DFT results

formula; space group; functional; MCA constant [MJ/m³]; MCA energy [meV per magnetic atom]
MnCo₃; I4/mmm, No. 139; r2SCAN + spin-orbit coupling; -1.45; -0.11